| crystal | space group | case | functional | remark | result |
|---|---|---|---|---|---|
| molybdenum disilicide (MoSi2) | - | step along [1-10] on the (110) surface, C11b structure, unreconstructed single-layer step on the vicinal (3 3 -2) surface, 11.7 Å terraces, third-lowest-energy edge termination (PBEsol, midway chemical potentials), least-coordinated atom Mo with 5 neighbours, 1 Si atom per period short of bulk plus terraces | r²SCAN+rVV10 on rescaled PBEsol geometries | this method missed its lab check; run without spin, though a magnetic state lies lower | step formation energy per period at chemical potentials midway between the elemental limits 1408 meV; E_step per unit length (μ midway between the pure-element limits) 311.3 meV/Å; step formation energy per period in the Mo-rich limit (μ_Mo of pure Mo) 1041 meV; step formation energy per period in the Si-rich limit (μ_Si of pure Si) 1776 meV |
| Co | Fm-3m | step along [011] on the (100) surface, unreconstructed, one layer high, from the vicinal (5 -1 1) surface with terraces 6.1 Å wide | DFT-PBEsol | the same calculation in r2SCAN+rVV10 missed its lab check | E_step per period along the step 221 meV; E_step per unit length 90.1 meV/Å |